Relaxed structures from a DFT study of Si substituting for Al at the coincidence interface of Al-terminated θ-CuAl2(001) with Ti(0001)

They can include metastable forms and reference structures, such as a clean host or a free molecule. Learned potentials proposed many of the starting structures, and made any amorphous part.

A slab (Al59Cu30SiTi60, net moment 6.5 μB), relaxed in r2SCAN with the first 33 atoms held:
150
Lattice="6.0007 6.0007 0 -12.0015 6.0007 0 0 0 32.61" pbc="T T F"
Ti -7.492 8.605 13.248
Ti 0.922 6.165 13.272
Ti -0.301 1.353 13.446
Ti -3.84 4.972 13.382
Ti 3.599 5.186 13.503
Ti -0.138 8.637 13.491
Ti -2.746 9.723 13.536
Ti -0.957 4.064 13.693
Ti -9.323 6.45 13.74
Ti -4.796 7.582 13.754
Ti 1.766 3.114 14.02
Ti -6.548 5.341 14.112
Ti -2.065 6.854 14.126
Ti -3.009 1.9 14.181
Ti -5.499 10.45 14.173
Cu -2.578 4.207 15.581
Cu 0.561 7.338 15.555
Cu -8.02 9.751 15.587
Al -4.906 3.702 15.719
Cu -11.01 6.674 15.705
Al -6.831 7.6 15.739
Al 1.985 5.353 15.826
Al -0.518 2.738 15.978
Al -9.131 5.097 15.972
Al 4.624 6.164 15.962
Al -4.099 6.186 16.127
Cu -3.94 8.69 16.074
Al -1.425 8.85 16.081
Al -0.828 5.589 16.41
Cu -6.556 5.29 16.787
Al -9.556 8.259 16.788
Al -5.887 10.033 16.922
Al -3.26 1.994 16.977
Ti -2.151 5.58 6.501
Ti -7.035 4.196 6.624
Ti 2.478 6.78 6.649
Ti 1.299 1.803 6.702
Ti 0.707 4.709 6.695
Ti 5.413 5.879 6.684
Ti -7.882 7.083 6.692
Ti -3.023 8.299 6.706
Ti -5.912 8.978 6.737
Ti -3.989 3.597 6.789
Ti -1.341 2.507 7.04
Ti -9.728 4.928 7.022
Ti 3.45 3.723 7.109
Ti -0.162 7.314 7.096
Ti -4.892 6.174 7.161
Ti -5.763 3.296 8.896
Ti -1.034 4.472 8.866
Ti 3.783 5.668 8.859
Ti -6.857 5.791 8.934
Ti -3.254 2.195 9.022
Ti 1.504 3.342 8.954
Ti -9.432 6.827 8.95
Ti -2.108 6.993 8.966
Ti -4.589 8.093 8.998
Ti -5.669 10.605 8.951
Ti 1.141 6.019 9.185
Ti -2.456 9.676 9.193
Ti -0.114 1.258 9.265
Ti -3.656 4.854 9.348
Ti -7.256 8.429 9.251
Ti 3.293 3.899 11.038
Ti -0.283 7.497 10.978
Ti -1.501 2.716 11.233
Ti -9.888 5.051 11.231
Ti -5.096 6.323 11.202
Ti -6.716 4.165 11.438
Ti 2.922 6.587 11.381
Ti 0.681 4.221 11.47
Ti -1.818 5.381 11.462
Ti -7.739 6.628 11.468
Ti -10.268 7.713 11.487
Ti -5.463 8.985 11.487
Ti -6.549 11.444 11.509
Ti -4.184 3.031 11.553
Ti -2.935 7.878 11.587
Cu 3.391 4.485 17.814
Cu -5.54 7.428 17.828
Cu 0.267 1.415 17.884
Cu -2.717 4.454 17.906
Cu 0.331 7.383 17.902
Cu -2.454 10.138 17.987
Al -9.6 6.311 18.852
Al -7.692 8.312 18.943
Al -1.664 2.409 19.132
Al -4.707 3.426 19.11
Al 1.281 3.486 19.051
Al -3.66 6.415 19.106
Al 2.389 6.408 19.142
Al -4.564 9.368 19.118
Al -6.563 11.352 19.143
Al -6.598 5.388 19.233
Al -0.647 5.376 19.161
Al -1.685 8.229 19.226
Cu 0.381 1.399 20.244
Cu 3.369 4.375 20.222
Cu -8.648 4.398 20.333
Cu -2.673 4.397 20.299
Cu -5.66 7.44 20.285
Cu 0.378 7.393 20.312
Al -10.673 5.382 21.419
Al -9.614 8.371 21.423
Al -6.622 9.446 21.414
Al -3.593 2.351 21.489
Al -6.602 3.439 21.519
Al -0.599 3.454 21.476
Al 1.309 5.34 21.482
Al -4.71 5.375 21.488
Al -1.679 6.436 21.508
Al 4.318 6.438 21.454
Al -7.709 6.465 21.5
Al -3.592 8.335 21.533
Cu 0.355 1.379 22.646
Cu 3.374 4.405 22.649
Cu -8.691 4.382 22.718
Cu -2.651 4.397 22.692
Cu -5.639 7.449 22.701
Cu 0.372 7.391 22.718
Al -1.697 2.338 23.827
Al 1.321 3.433 23.816
Al -6.591 5.358 23.846
Al -9.588 6.476 23.836
Al -7.721 8.356 23.834
Al -6.528 11.281 23.794
Al -4.694 3.45 23.876
Al -0.584 5.338 23.874
Al -3.57 6.443 23.854
Al 2.417 6.44 23.853
Al -1.664 8.331 23.886
Si -4.704 9.457 23.901
Cu 0.37 1.366 25.094
Cu -8.659 4.4 25.144
Cu 3.381 4.391 25.114
Cu -5.645 7.43 25.129
Cu -2.637 4.395 25.154
Cu 0.372 7.389 25.192
Al 4.315 6.453 26.043
Al -3.512 2.287 26.082
Al -0.56 3.429 26.077
Al -6.548 3.516 26.091
Al 1.281 5.262 26.074
Al -4.717 5.36 26.091
Al -7.741 6.506 26.074
Al -1.741 6.487 26.114
Al -9.595 8.343 26.095
Al -3.584 8.335 26.076
Al -6.578 9.475 26.107
Al -4.708 11.33 26.102

A slab (Al59Cu30SiTi60, net moment 6.5 μB), relaxed in r2SCAN with the first 33 atoms held:
150
Lattice="6.0007 6.0007 0 -12.0015 6.0007 0 0 0 32.61" pbc="T T F"
Ti -7.492 8.605 13.248
Ti 0.922 6.165 13.272
Ti -0.301 1.353 13.446
Ti -3.84 4.972 13.382
Ti 3.599 5.186 13.503
Ti -0.138 8.637 13.491
Ti -2.746 9.723 13.536
Ti -0.957 4.064 13.693
Ti -9.323 6.45 13.74
Ti -4.796 7.582 13.754
Ti 1.766 3.114 14.02
Ti -6.548 5.341 14.112
Ti -2.065 6.854 14.126
Ti -3.009 1.9 14.181
Ti -5.499 10.45 14.173
Cu -2.578 4.207 15.581
Cu 0.561 7.338 15.555
Cu -8.02 9.751 15.587
Al -4.906 3.702 15.719
Cu -11.01 6.674 15.705
Al -6.831 7.6 15.739
Al 1.985 5.353 15.826
Al -0.518 2.738 15.978
Al -9.131 5.097 15.972
Al 4.624 6.164 15.962
Al -4.099 6.186 16.127
Cu -3.94 8.69 16.074
Al -1.425 8.85 16.081
Al -0.828 5.589 16.41
Cu -6.556 5.29 16.787
Al -9.556 8.259 16.788
Al -5.887 10.033 16.922
Al -3.26 1.994 16.977
Ti -2.145 5.582 6.493
Ti -7.034 4.2 6.625
Ti 2.479 6.784 6.649
Ti 1.301 1.803 6.7
Ti 0.71 4.712 6.695
Ti 5.416 5.877 6.686
Ti -7.88 7.08 6.692
Ti -3.021 8.302 6.704
Ti -5.912 8.981 6.738
Ti -3.983 3.601 6.794
Ti -1.339 2.505 7.037
Ti -9.729 4.929 7.021
Ti 3.449 3.721 7.107
Ti -0.161 7.316 7.094
Ti -4.887 6.175 7.161
Ti -5.761 3.296 8.895
Ti -1.037 4.471 8.861
Ti 3.782 5.665 8.857
Ti -6.854 5.792 8.935
Ti -9.432 6.828 8.95
Ti -3.251 2.195 9.023
Ti 1.502 3.342 8.954
Ti -2.109 6.992 8.962
Ti -4.588 8.094 8.998
Ti -5.668 10.605 8.953
Ti 1.14 6.02 9.185
Ti -2.455 9.676 9.19
Ti -0.116 1.258 9.265
Ti -7.256 8.43 9.25
Ti -3.658 4.855 9.355
Ti 3.293 3.898 11.038
Ti -0.283 7.498 10.978
Ti -1.502 2.716 11.235
Ti -9.887 5.05 11.23
Ti -5.097 6.325 11.205
Ti -6.714 4.166 11.436
Ti 2.922 6.586 11.38
Ti 0.681 4.22 11.47
Ti -1.816 5.381 11.462
Ti -7.74 6.628 11.468
Ti -10.269 7.713 11.486
Ti -5.462 8.986 11.488
Ti -6.549 11.444 11.51
Ti -4.184 3.03 11.553
Ti -2.935 7.879 11.586
Cu 3.393 4.488 17.823
Cu -5.543 7.43 17.823
Cu 0.265 1.41 17.892
Cu -2.722 4.456 17.906
Cu 0.331 7.379 17.902
Cu -2.453 10.141 17.982
Al -9.61 6.315 18.863
Al -7.697 8.324 18.958
Al -1.663 2.411 19.137
Al -4.717 3.433 19.101
Al 1.288 3.478 19.063
Al -3.662 6.422 19.105
Al 2.391 6.411 19.15
Al -4.561 9.368 19.108
Al -6.608 5.399 19.225
Al -0.652 5.377 19.161
Al -1.688 8.235 19.218
Al -6.556 11.342 19.164
Cu 3.372 4.381 20.238
Cu 0.378 1.393 20.26
Cu -8.655 4.415 20.32
Cu -2.679 4.399 20.297
Cu -5.674 7.447 20.272
Cu 0.374 7.397 20.311
Al -3.601 2.359 21.483
Al 2.376 2.383 21.451
Al -6.61 3.453 21.505
Al -0.605 3.467 21.465
Al 1.292 5.342 21.47
Al -10.681 5.379 21.465
Al -4.723 5.384 21.476
Al 4.311 6.446 21.471
Al -7.729 6.485 21.492
Al -1.704 6.457 21.494
Al -3.612 8.354 21.514
Al -6.62 9.453 21.458
Cu 0.337 1.41 22.668
Cu -8.662 4.422 22.702
Cu -2.675 4.433 22.686
Cu 3.344 4.423 22.668
Cu -5.676 7.424 22.684
Cu 0.335 7.416 22.711
Al -1.711 2.394 23.803
Al -4.74 3.495 23.837
Al 1.297 3.459 23.832
Al 2.361 6.451 23.824
Al -4.712 9.465 23.848
Al -6.623 5.387 23.869
Al -0.614 5.368 23.864
Al -9.63 6.483 23.87
Al -3.62 6.492 23.857
Al -7.73 8.395 23.861
Al -1.717 8.379 23.886
Al -6.594 11.344 23.854
Cu -2.663 4.426 25.137
Cu -5.679 7.416 25.138
Cu 0.295 1.389 25.159
Cu -8.653 4.431 25.156
Cu 3.362 4.469 25.173
Cu 0.335 7.412 25.173
Si 4.127 6.643 25.817
Al -3.615 2.381 26.053
Al 2.365 2.395 26.125
Al -6.56 3.523 26.099
Al -0.585 3.502 26.064
Al 1.234 5.306 26.073
Al -4.733 5.361 26.096
Al -1.794 6.536 26.088
Al -7.788 6.551 26.085
Al -3.633 8.376 26.12
Al -6.569 9.472 26.11
Al -4.729 11.302 26.1

A slab (Al59Cu30SiTi60, net moment 6.5 μB), relaxed in r2SCAN with the first 33 atoms held:
150
Lattice="6.0007 6.0007 0 -12.0015 6.0007 0 0 0 32.61" pbc="T T F"
Ti -7.492 8.605 13.248
Ti 0.922 6.165 13.272
Ti -0.301 1.353 13.446
Ti -3.84 4.972 13.382
Ti 3.599 5.186 13.503
Ti -0.138 8.637 13.491
Ti -2.746 9.723 13.536
Ti -0.957 4.064 13.693
Ti -9.323 6.45 13.74
Ti -4.796 7.582 13.754
Ti 1.766 3.114 14.02
Ti -6.548 5.341 14.112
Ti -2.065 6.854 14.126
Ti -3.009 1.9 14.181
Ti -5.499 10.45 14.173
Cu -2.578 4.207 15.581
Cu 0.561 7.338 15.555
Cu -8.02 9.751 15.587
Al -4.906 3.702 15.719
Cu -11.01 6.674 15.705
Al -6.831 7.6 15.739
Al 1.985 5.353 15.826
Al -0.518 2.738 15.978
Al -9.131 5.097 15.972
Al 4.624 6.164 15.962
Al -4.099 6.186 16.127
Cu -3.94 8.69 16.074
Al -1.425 8.85 16.081
Al -0.828 5.589 16.41
Cu -6.556 5.29 16.787
Al -9.556 8.259 16.788
Al -5.887 10.033 16.922
Al -3.26 1.994 16.977
Ti -2.149 5.58 6.496
Ti -7.036 4.199 6.627
Ti 2.478 6.782 6.65
Ti 1.3 1.803 6.7
Ti 0.708 4.712 6.695
Ti 5.414 5.877 6.686
Ti -7.88 7.08 6.693
Ti -3.024 8.301 6.705
Ti -5.913 8.979 6.738
Ti -3.986 3.598 6.793
Ti -1.34 2.505 7.037
Ti -9.73 4.929 7.022
Ti 3.448 3.72 7.108
Ti -0.163 7.314 7.093
Ti -4.89 6.173 7.161
Ti -5.763 3.294 8.895
Ti -1.038 4.471 8.862
Ti 3.781 5.665 8.858
Ti -6.855 5.791 8.936
Ti -9.433 6.827 8.95
Ti -3.252 2.194 9.022
Ti 1.501 3.341 8.954
Ti -2.109 6.992 8.963
Ti -4.589 8.093 8.999
Ti -5.669 10.604 8.953
Ti 1.138 6.02 9.185
Ti -2.456 9.676 9.191
Ti -0.116 1.258 9.264
Ti -7.257 8.429 9.251
Ti -3.659 4.855 9.353
Ti 3.292 3.898 11.038
Ti -0.284 7.497 10.979
Ti -1.502 2.715 11.236
Ti -9.888 5.05 11.231
Ti -5.098 6.324 11.205
Ti -6.715 4.165 11.436
Ti 2.921 6.585 11.38
Ti 0.681 4.22 11.47
Ti -1.817 5.38 11.461
Ti -7.741 6.627 11.468
Ti -10.27 7.713 11.487
Ti -5.463 8.985 11.488
Ti -6.55 11.444 11.509
Ti -4.184 3.03 11.553
Ti -2.936 7.878 11.587
Cu 3.401 4.486 17.82
Cu -5.541 7.422 17.826
Cu 0.266 1.403 17.889
Cu -2.709 4.451 17.908
Cu 0.334 7.374 17.903
Cu -2.447 10.142 17.985
Al -9.6 6.311 18.871
Al -7.685 8.317 18.951
Al -1.661 2.403 19.139
Al -4.704 3.423 19.105
Al 1.296 3.47 19.064
Al -3.654 6.418 19.106
Al 2.392 6.403 19.146
Al -4.547 9.354 19.107
Al -6.598 5.39 19.228
Al -0.64 5.368 19.164
Al -1.687 8.229 19.221
Al -6.542 11.329 19.165
Cu 3.383 4.368 20.231
Cu 0.389 1.382 20.252
Cu -8.643 4.402 20.329
Cu -2.67 4.398 20.3
Cu -5.662 7.437 20.281
Cu 0.375 7.39 20.312
Al -9.606 8.361 21.437
Al -3.589 2.345 21.484
Al -6.592 3.446 21.498
Al -0.599 3.449 21.476
Al 1.307 5.336 21.48
Al -10.668 5.364 21.463
Al -4.715 5.367 21.468
Al -1.693 6.444 21.499
Al 4.319 6.436 21.456
Al -7.707 6.462 21.509
Al -3.602 8.345 21.531
Al -6.606 9.439 21.46
Cu 0.361 1.394 22.651
Cu -8.648 4.393 22.717
Cu -2.654 4.396 22.69
Cu 3.358 4.397 22.654
Cu -5.65 7.408 22.702
Cu 0.369 7.391 22.713
Al -1.692 2.333 23.835
Al 1.321 3.432 23.835
Al -0.573 5.322 23.84
Al -3.602 6.435 23.83
Al -6.598 11.349 23.815
Al -4.696 3.446 23.869
Al -6.596 5.358 23.864
Al -9.587 6.437 23.864
Al 2.419 6.433 23.855
Al -7.689 8.348 23.863
Al -1.663 8.357 23.857
Al -4.713 9.468 23.89
Cu 0.364 1.406 25.102
Cu -2.649 4.392 25.142
Cu 3.341 4.387 25.121
Cu -8.675 4.349 25.207
Cu -5.609 7.432 25.194
Cu 0.367 7.399 25.175
Si -3.432 8.166 25.86
Al -3.492 2.257 26.064
Al -6.533 3.505 26.092
Al -0.571 3.46 26.077
Al -4.723 5.319 26.086
Al 1.264 5.287 26.081
Al -1.684 6.428 26.073
Al 4.341 6.419 26.102
Al -7.709 6.455 26.12
Al -9.559 8.3 26.09
Al -6.598 9.531 26.1
Al -4.758 11.363 26.104

A slab (Al59Cu30SiTi60, net moment 4.2 μB), relaxed in r2SCAN with the first 33 atoms held:
150
Lattice="6.0007 6.0007 0 -12.0015 6.0007 0 0 0 32.61" pbc="T T F"
Ti -7.492 8.605 13.248
Ti 0.922 6.165 13.272
Ti -0.301 1.353 13.446
Ti -3.84 4.972 13.382
Ti 3.599 5.186 13.503
Ti -0.138 8.637 13.491
Ti -2.746 9.723 13.536
Ti -0.957 4.064 13.693
Ti -9.323 6.45 13.74
Ti -4.796 7.582 13.754
Ti 1.766 3.114 14.02
Ti -6.548 5.341 14.112
Ti -2.065 6.854 14.126
Ti -3.009 1.9 14.181
Ti -5.499 10.45 14.173
Cu -2.578 4.207 15.581
Cu 0.561 7.338 15.555
Cu -8.02 9.751 15.587
Al -4.906 3.702 15.719
Cu -11.01 6.674 15.705
Al -6.831 7.6 15.739
Al 1.985 5.353 15.826
Al -0.518 2.738 15.978
Al -9.131 5.097 15.972
Al 4.624 6.164 15.962
Al -4.099 6.186 16.127
Cu -3.94 8.69 16.074
Al -1.425 8.85 16.081
Al -0.828 5.589 16.41
Cu -6.556 5.29 16.787
Al -9.556 8.259 16.788
Al -5.887 10.033 16.922
Al -3.26 1.994 16.977
Si -9.64 5.748 5.295
Ti 1.516 1.916 6.473
Ti -4.442 3.458 6.515
Ti -7.236 4.449 6.469
Ti 2.556 6.69 6.614
Ti -7.718 7.095 6.63
Ti 0.562 4.717 6.676
Ti 5.848 5.961 6.675
Ti -2.851 8.272 6.716
Ti -5.742 9.241 6.656
Ti -2.335 5.215 6.774
Ti -1.276 2.519 7.069
Ti 3.571 3.818 7.104
Ti -0.148 7.329 7.103
Ti -4.951 6.143 7.15
Ti -3.703 10.783 7.506
Ti 3.886 5.801 8.838
Ti -3.296 2.263 8.874
Ti -5.846 3.32 8.864
Ti 1.56 3.396 8.896
Ti -4.589 8.1 8.917
Ti -0.955 4.446 8.976
Ti -6.926 5.752 8.991
Ti -9.368 6.939 8.975
Ti -2.115 6.901 8.969
Ti -5.743 10.584 9.127
Ti 1.21 6.043 9.151
Ti 0.01 1.27 9.282
Ti -3.668 4.82 9.318
Ti -7.21 8.403 9.261
Ti -2.432 9.516 9.436
Ti -0.281 7.486 10.946
Ti 3.348 3.951 10.975
Ti -1.498 2.701 11.202
Ti -9.859 5.128 11.162
Ti -5.08 6.328 11.153
Ti 2.946 6.606 11.377
Ti -4.167 3.022 11.514
Ti -6.662 4.162 11.462
Ti 0.707 4.238 11.463
Ti -1.803 5.359 11.498
Ti -7.703 6.631 11.514
Ti -10.217 7.766 11.501
Ti -5.408 8.992 11.515
Ti -2.919 7.808 11.63
Ti -6.519 11.458 11.572
Cu 3.4 4.487 17.825
Cu -5.538 7.424 17.819
Cu 0.265 1.405 17.893
Cu -2.711 4.45 17.91
Cu 0.332 7.38 17.906
Cu -2.441 10.131 17.978
Al -9.606 6.302 18.855
Al -7.692 8.312 18.953
Al -4.696 3.416 19.136
Al 1.292 3.472 19.07
Al -3.658 6.411 19.108
Al -4.543 9.351 19.104
Al -1.656 2.405 19.15
Al -6.589 5.375 19.226
Al -0.639 5.373 19.174
Al 2.384 6.406 19.161
Al -1.678 8.227 19.234
Al -6.541 11.33 19.176
Cu 3.379 4.374 20.243
Cu 0.388 1.385 20.265
Cu -8.641 4.405 20.315
Cu -2.664 4.399 20.314
Cu -5.669 7.435 20.266
Cu 0.378 7.388 20.33
Al -3.594 2.353 21.52
Al 2.378 2.38 21.469
Al -6.59 3.435 21.523
Al -0.601 3.454 21.501
Al 1.309 5.346 21.513
Al -10.675 5.359 21.464
Al -4.707 5.362 21.491
Al -1.677 6.439 21.544
Al 4.316 6.44 21.48
Al -7.719 6.472 21.497
Al -3.592 8.335 21.522
Al -6.602 9.452 21.462
Cu 0.351 1.381 22.673
Cu -8.65 4.398 22.685
Cu -2.66 4.405 22.717
Cu 3.367 4.408 22.674
Cu -5.653 7.409 22.665
Cu 0.368 7.401 22.753
Al -1.683 2.329 23.819
Al 1.298 3.443 23.839
Al -6.591 5.357 23.837
Al -9.604 6.459 23.839
Al -7.706 8.363 23.831
Al -4.745 9.498 23.813
Al -4.681 3.435 23.943
Al -0.601 5.353 23.916
Al 2.423 6.43 23.858
Al -3.601 6.485 23.856
Al -1.691 8.366 23.888
Al 5.324 5.416 23.965
Cu 0.362 1.418 25.122
Cu -8.668 4.422 25.128
Cu 3.317 4.383 25.133
Cu -5.668 7.436 25.112
Cu -2.671 4.417 25.174
Cu 0.386 7.416 25.237
Al -3.293 2.106 26.027
Al -0.622 3.428 26.146
Al -6.582 3.543 26.115
Al 1.242 5.256 26.117
Al -4.751 5.385 26.103
Al -7.73 6.495 26.092
Al -1.77 6.526 26.129
Al -9.596 8.338 26.14
Al -3.631 8.383 26.111
Al -6.599 9.492 26.099
Al -4.746 11.324 26.091
